Task: estimate the r²SCAN result for hexagonal Zr3Nb2Ge3 (P63/mcm).
Answer: ρλ figure of merit along the worst transport axis 30.4 ×10⁻¹⁶ Ω m²

Task: estimate the r²SCAN result for monoclinic Ba2Ir2In3Sn (Cm).
Answer: ρλ figure of merit along the worst transport axis 35.5 ×10⁻¹⁶ Ω m²